Calculated properties

Crystal & Symmetry & System & Theory & Remark & Result \\
\hline
Sr3TeO6 & P21/c & - & r²SCAN+rVV10 & - & shear modulus 55 GPa; Young's modulus 142 GPa \\
monoclinic Zn₃SeS₂ & Cc, #9 & - & r²SCAN+rVV10 & - & density 4.62 g/cm³; energy above competing phases 6 meV/atom; cohesive energy 3.24 eV/atom \\
Mn3FeGe2 & Ibam & (010) surface, no spin & r²SCAN+rVV10 & - & work function 4.58 eV \\
cubic Au₇Zn & Fm3̄m, #225 & - & DFT-r2SCAN & - & bulk modulus 149 GPa \\
orthorhombic MgCd₂S₃ & Cmc2₁, #36 & - & DFT-r2SCAN & - & density 3.91 g/cm³; energy above competing phases 8 meV/atom; cohesive energy 3.21 eV/atom \\
Ba2SrB18 & P4/mmm & interstitial O & DFT-r2SCAN & - & binding energy of one added O atom 2.15 eV; volume that one added O atom takes up 15.2 Å³; change of the cell's net moment with one O atom added 0.00 μB \\
tetragonal Pb₄Zr₃TiO₁₂(101) & I4mm, #107 & - & DFT-r2SCAN & - & surface energy 1.01 J/m² \\
triclinic Sr₄Sn₄O₁₁ & P1, #1 & Naᵢ & the study of a defect (r²SCAN, against HSE06's band edges) & - & defect's formation energy in mid-gap, under the growth that favours it 2.91 eV; interstitial's formation energy in mid-gap, from its element 1.87 eV \\
hexagonal Ta₂Mn₃Ir(101̄0) & P6₃/mmc, #194 & - & DFT-r2SCAN & - & surface energy 2.39 J/m² \\
monoclinic NaLaPdO₃ & C2/m, #12 & V_O⁰ & DFT-r2SCAN & - & change of the net moment by a vacancy 0.00 μB \\
orthorhombic Na₂CdTe₂ & Ibam, #72 & - & DFT-r2SCAN & - & shear modulus 8 GPa; Young's modulus 22 GPa \\
tetragonal Zr₄O₅N₂ & I4cm, #108 & - & DFT-HSE06 & - & calculated band gap 3.62 eV \\
tetragonal PdTeI(100) & P4₂/mmc, #131 & slab: large & RPBE & relaxed again to a volume 9% larger than its try's & adsorption energy of S by RPBE 0.694 eV \\
rhombohedral MgCdO₂ & R3̄m, #166 & Cuᵢ & DFT-r2SCAN & may include the filling of a band & binding energy of one added Cu atom -4.72 eV \\
orthorhombic GdAsTe & Pnma, #62 & - & DFT-r2SCAN & - & calculated least direct gap 0.34 eV \\
Ruddlesden-Popper Ca₃Ti₂O₇ & - & - & DFT-r2SCAN & - & magnetic moment 0.00 μB per atom \\
CoIr4 & I4/m & (121) surface & RPBE & on (121), C next to Ir, O to Co and Ir & barrier to splitting gaseous CO2 in RPBE 0.905 eV; energy of CO2's fragments side by side in RPBE -0.46 eV; transition-state energy for splitting CO2 in RPBE 0.91 eV \\
triclinic NaTi₅Te₁₀(011̄) & P1̄, #2 & - & r²SCAN+rVV10 & - & work function 3.68 eV \\
LiNbO3-type ZnTiO₃ & R3c, #161 & ion: H, by: interstitial, directions: 3 & a learned potential (on structures that it relaxed and DFT didn't) & - & migration barrier for interstitial H in all three directions, by a learned potential 0.704 eV \\
tetragonal Sr₄Ca₁₁CuO₁₆ & I4/mmm, #139 & - & r²SCAN0 & - & volume 14.3 Å³ per atom \\
Rb6Si2O7 & P21/c & neutral O vacancy, O-rich & DFT-r2SCAN & - & formation energy 6.01 eV \\
tetragonal Zn₂SnO₄ & P4₁22, #91 & - & DFT-r2SCAN & - & hole self-trapping energy 0.427 eV; depth of the self-trapped hole's level 1.09 eV \\
orthorhombic Cd₃O₂S(310) & Cmc2₁, #36 & - & DFT-r2SCAN & - & surface energy 0.70 J/m² \\
orthorhombic Y₂CuSi₃ & Fmmm, #69 & - & DFT-r2SCAN & - & shear modulus 78 GPa; Young's modulus 188 GPa \\
Li2BaBi2 & P4/nmm & - & DFT-r2SCAN & - & formation energy -0.83 eV per atom \\
cubic CaZrO₃ & Pm3̄m, #221 & - & DD-r²SCANH with spin-orbit coupling & - & calculated band gap 5.90 eV \\
NbGaSi & Cmcm & (131) surface & DFT-r2SCAN & - & work function 4.36 eV \\
monoclinic AgAlP₂S₆ & C2, #5 & - & DFT-HSE06 & - & calculated least direct gap 3.17 eV \\
keatite SiO₂ & - & N_O & the study of a defect (r²SCAN, along one configuration coordinate) & - & defect's Huang-Rhys factor 16.8; room-temperature width of the acceptor's emission band 0.907 eV \\
triclinic Ga₂GeO₅(010) & P1̄, #2 & - & r²SCAN+rVV10 & about 0.6 eV less on a face of like energy & semilocal ionisation energy 8.16 eV; semilocal electron affinity 4.70 eV \\
tetragonal TiNiIr₂ & P4/mmm, #123 & - & DFT-r2SCAN & - & density 15.24 g/cm³; energy above competing phases 3 meV/atom; cohesive energy 6.56 eV/atom; states at Fermi level 0.53 per eV per atom \\
TiTaSi & Fddd & interstitial H & DFT-r2SCAN & - & binding energy of one added H atom 0.42 eV; volume that one added H atom takes up 1.8 Å³; change of the cell's net moment with one H atom added 0.00 μB \\